DFT results

According to HSE, CaLaGaSiN4 [I-4] has an atomic volume of 13 Å3/atom.
According to r²SCAN+rVV10, Ta3Ir4Al2Sb3 [P-42m] has an atomic volume of 19 Å3/atom.